Computed values

Formula & Symmetry & Theory & Remark & Result \\
\hline
ScZrNi & Cm & r2SCAN & - & states at the Fermi level 0.78 per eV per atom \\
TlPb$_{8}$O$_{4}$Br$_{9}$ & P4/n & r2SCAN+rVV10 & - & electrons per atom (filled shells, Pb 6p) 1.1; band centre from the valence band top (filled shells, Pb 6p) -2.32 eV; electrons per atom (filled shells, O 2p) 4.9; band centre from the valence band top (filled shells, O 2p) -2.12 eV; electrons per atom (filled shells, Br 4p) 5.4; band centre from the valence band top (filled shells, Br 4p) -1.52 eV \\
Zr$_{4}$C$_{2}$Sb & Cmcm & r2SCAN & - & states at Fermi level with spin-orbit coupling 0.29 per eV per atom \\
C$_{20}$H$_{24}$N$_{2}$O$_{6}$S$_{2}$ & P-1 & r2SCAN+rVV10 & - & shear modulus 6.3 GPa; Young's modulus 16.3 GPa; Poisson ratio 0.30; density 1.54 g/cm³; hydrostatic bulk modulus 13.3 GPa; universal anisotropy index 2.1 \\
C6H24B2CrN2 & C2/c & r2SCAN+rVV10 & - & field gradient Vzz (N) -7.32 ×10²¹ V/m²; field gradient's asymmetry (N) 0.06; quadrupole coupling size (N) 3.62 MHz; highest NQR line (N) 2.77 MHz; field gradient Vzz (Cr) 1.94 ×10²¹ V/m²; field gradient's asymmetry (Cr) 0.55 \\
Li$_{2}$CdP$_{4}$O$_{12}$ & Pnma & r2SCAN & - & hole mass (along a) 7.3 m_e; hole mass (along c) 12 m_e; hole mass (along b) 14 m_e \\
Fe$_{3}$Ni & Pm-3n & r2SCAN & - & interband ε2 (3 eV) 14; interband ε2 (5 eV) 5.7 \\
Au$_{2}$GeBi$_{2}$ & P-1 & r2SCAN & - & formation energy 0.09 eV/atom \\
KAgPu$_{2}$Cl$_{8}$ & P2/m & r2SCAN+U & - & field gradient Vzz (K) -1.31 ×10²¹ V/m²; field gradient's asymmetry (K) 0.79; quadrupole coupling size (K) 1.90 MHz; highest NQR line (K) 1.05 MHz; field gradient Vzz (Ag) 7.10 ×10²¹ V/m²; field gradient's asymmetry (Ag) 0.17 \\
LiAlB2O5 & C2/c & r2SCAN shifted to the HSE06 gap & - & refractive index at 589 nm (at 4° from a) 1.50; refractive index at 589 nm (along b) 1.52; refractive index at 589 nm (nearly perpendicular to the ab plane) 1.57 \\
Sr4AlTaO8 & Cmmm & r2SCAN shifted to the HSE06 gap & - & refractive index at 589 nm (along a) 1.96; refractive index at 589 nm (along b) 1.94; refractive index at 589 nm (along c) 1.95 \\
Mg$_{2}$Co & I4/mcm & r2SCAN & - & mean interband ε2 from 800 to 2500 nm 27 \\
HfPdAgIn & F-43m & r2SCAN & - & unscreened plasma energy of free electrons 4.26 eV; lowest plasmon 12.60 eV; plasmonic quality −ε1/ε2 at 633 nm 0.21; sunlight absorbed by an opaque piece 49 %; daylight through a 10 nm film 38 %; mean interband ε2 from 800 to 2500 nm 24 \\
Ti$_{4}$V$_{2}$In$_{5}$ & P2/m & r2SCAN & - & formation energy -0.14 eV/atom \\
Fr$_{2}$LiAcCl$_{6}$ & Fm-3m & r2SCAN+rVV10 & - & volume 31.7 Å³/atom \\
InNb$_{4}$Te$_{8}$ & Imm2 & r2SCAN+rVV10 & elastically unstable & elastic constant (C44) -9.6 GPa; elastic constant (C55) 24.1 GPa; elastic constant (C66) 27.6 GPa \\
rhombohedral neodymium ferroborate & R32 & r2SCAN+U & - & net moment without 4f moments 0.00 μB per formula unit \\
Cu$_{2}$Ag$_{3}$Au$_{2}$ & Cmmm & r2SCAN & - & states at the Fermi level per eV per atom of its element (Cu 3d) 0.089; states at the Fermi level per eV per atom of its element (Ag 4d) 0.036; states at the Fermi level per eV per atom of its element (Au 5d) 0.089 \\
CsAcO2 & R-3m & r2SCAN shifted to the HSE06 gap & - & refractive index at 589 nm (across c) 1.94; refractive index at 589 nm (along c) 1.89 \\
Mg$_{2}$CrV$_{3}$O$_{8}$ & R-3 & HSE06 & - & sizes of the largest moments within atomic spheres (Cr) 2.45 μB; sizes of the largest moments within atomic spheres (V) 1.53 μB \\
CaIn2Cl6 & C2/c & r2SCAN+rVV10 & - & electrons per atom (filled shells, In 5s) 1.0; band centre from the valence band top (filled shells, In 5s) -4.45 eV; electrons per atom (filled shells, In 5p) 1.4; electrons per atom (filled shells, Cl 3p) 5.5; band centre from the valence band top (filled shells, Cl 3p) -1.73 eV \\
BiMnO3 & Pnma & r2SCAN+U & - & mean Bader basin volume (Bi) 16.6 Å³; mean Bader basin volume (Mn) 7.9 Å³; mean Bader basin volume (O) 12.0 Å³ \\
PtF5 & C2/c & r2SCAN+rVV10 & - & magnetic moment 0.00 μB/atom \\
AgTaWO$_{6}$ & R3 & r2SCAN & - & mean Bader charge (Ag) 0.74 e; mean Bader charge (Ta) 3.05 e; mean Bader charge (W) 3.19 e; mean Bader charge (O) -1.16 e \\
Mg5In6 & C2/m & r2SCAN & - & volume 23.9 Å³/atom \\
Zr$_{6}$Sn$_{2}$P & P-62m & r2SCAN & - & nearest neighbours (Zr–P) 2.66 Å; nearest neighbours (Zr–Sn) 2.95 Å \\
Sr$_{2}$CeInS$_{5}$ & Cmc2$_{1}$ & r2SCAN+rVV10 & - & energy above hull 23 meV/atom; cohesive energy 4.90 eV/atom; density 4.37 g/cm³ \\
Fr2NaCuF6 & Fm-3m & r2SCAN & - & distance to the next valence band of its spin 0.00 eV \\
LaAu3Si & I4mm & r2SCAN & - & mean Bader basin volume (La) 21.6 Å³; mean Bader basin volume (Au) 23.5 Å³; mean Bader basin volume (Si) 12.6 Å³ \\
NaCuMgS$_{2}$ & P2/c & r2SCAN & - & field gradient Vzz (Na) -0.83 ×10²¹ V/m²; field gradient's asymmetry (Na) 0.53; quadrupole coupling size (Na) 2.09 MHz; highest NQR line (Na) 1.09 MHz; field gradient Vzz (Cu) -12.1 ×10²¹ V/m²; field gradient's asymmetry (Cu) 0.20 \\
monoclinic LiUIBr4 & C2/m & r2SCAN+U & - & magnetic moment 0.00 μB/atom \\
Ir$_{3}$CuGa$_{4}$ & I4/mmm & r2SCAN & - & formation energy -0.34 eV/atom \\